DFT results

Task: estimate the DFT-r2SCAN result for C1 N3 Nb1 Ti3(010) surface (space group Cm, monoclinic) (slab thickness = 7.5 Å).
Answer: calculated bandgap 0.0 eV

Q: What does DFT (LDA) give for ZrTiN (space group Pmn21)?
A: The formation enthalpy is -1.5 eV atom⁻¹.

Q: What does DFT-PBEsol give for Al2 Ga2 In1 P5(100) surface (space group Imm2, orthorhombic) (slab thickness = 3.9 Å)?
A: The E_surf is 0.7 J m⁻².

Task: estimate the DFT-PBE result for the (10-10) surface of CrFeTe2 (space group P-3m1) (6.9 Å film).
Answer: magnetic moment 1.3 μ_B/atom